Calculated properties

Compound, Symmetry, Method, Density [g/cm³], Energy above competing phases [meV/atom], Cohesive energy [eV/atom], States at Fermi level [per eV per atom]
Fe₁₀Zn₆S₂₁, Cm, r2SCAN, 3.69, 130, 3.73, 0.27
BiPb₈Pd₉CoZr₉, P31m, r2SCAN, 10.13, 55, 4.76, 0.24